Calculated properties

At the PBE+U level, monoclinic Na2Cr2O3F2 (space group C2/m) shows a calculated gap between filled and empty bands at the mesh's k-points, which can be wider than the band gap (0 if under 0.1 eV) of 0.97 eV.